* monoclinic hafnium oxide (space group P21/c, No. 14), (S(O)–Ti(Hf)) defect complex, charge -2, spin 1, on the O site with 3 Hf at a mean 2.08 Å, about C1 symmetry, nucleus: O with 3 Hf at 2.09 to 2.21 Å and 1 Ti at 2.16 Å, 2.16 Å from the atom with the most spin: PBEsol on HSE06 geometries isotropic ¹⁷O hyperfine coupling a 1.55 MHz, axial ¹⁷O hyperfine coupling b (A∥ = a + 2b) -1.65 MHz, quadrupole coupling eQVzz/h of ¹⁷O 0.41 MHz, net spin on the atom (in its Voronoi cell) 0.052 electrons
* alpha-alumina, (Cl(O)–F(O)) defect complex, charge +1, spin 1/2, about C1 symmetry, nucleus: O with 4 Al at 1.85 to 1.98 Å, 1.85 Å from the atom with the most spin: PBEsol on HSE06 geometries (remark: this charge is never the stable one) isotropic ¹⁷O hyperfine coupling a -61.5 MHz, axial ¹⁷O hyperfine coupling b (A∥ = a + 2b) -3.28 MHz, quadrupole coupling eQVzz/h of ¹⁷O 2.57 MHz, net spin on the atom (in its Voronoi cell) 0.031 electrons